Task: estimate the HSE06 result for Ti on Hf's site in HfO2 (Pca21) (net spin 0 μB at charge 0 and 1 μB at charge -1) (remark: such values missed their lab check).
Answer: energy released on relaxing charge state 0 from the equilibrium geometry of charge state -1 to its own 1.06 eV, dimensionless Huang–Rhys coupling constant S for the defect relaxing in charge state 0 from its charge -1 geometry 21, effective phonon frequency ħΩ for charge state 0 in the 0/-1 configuration coordinate diagram 45 meV, energy released on relaxing charge state -1 from the equilibrium geometry of charge state 0 to its own 1.12 eV, dimensionless Huang–Rhys coupling constant S for the defect relaxing in charge state -1 from its charge 0 geometry 23 and effective phonon frequency ħΩ for charge state -1 in the 0/-1 configuration coordinate diagram 43 meV

Q: What does HISS give for the H_{i}–C_{Si} pair in β-Si3N4 (P63/m, no. 176) (net magnetization 1 μB (q = -2), 0 μB (q = -3), metastable geometry for q = -3) (remark: it has rearranged away from the named sites; one charge is never the lowest (negative U); such values missed their lab check)?
A: The energy released on relaxing charge state -2 from the equilibrium geometry of charge state -3 to its own is 2.06 eV, the dimensionless Huang–Rhys coupling constant S for the defect relaxing in charge state -2 from its charge -3 geometry is 37, the effective phonon frequency ħΩ for charge state -2 in the -2/-3 configuration coordinate diagram is 53 meV, the energy released on relaxing charge state -3 from the equilibrium geometry of charge state -2 to its own is 1.99 eV, the dimensionless Huang–Rhys coupling constant S for the defect relaxing in charge state -3 from its charge -2 geometry is 24 and the effective phonon frequency ħΩ for charge state -3 in the -2/-3 configuration coordinate diagram is 79 meV.